ωB97X-D3(BJ) predicts that gaseous TiH(iPr)3⁻ (doublet, anion of: hydridotriisopropyltitanium) has a maximum C–Ti–H valence angle of 111 deg.